We ran HSE06 on GaSiO3 [P-31m, trigonal] and found that its calculated band-gap energy is 5.4 eV.